At the rMS-RPBEl level, BaPdInAl (R3m) shows a volume of 27.5 Å³/atom.
According to DFT-HSE06, KNaPH (P3m1, No. 156) has a volume of 23.2 Å³/atom.